When Au2InSn [P-6m2] (on the lattice of Au2AgSn) is calculated with DFT-PBEsol, the avg. NN distance at the In site (6 neighbors) is 2.792 angstrom.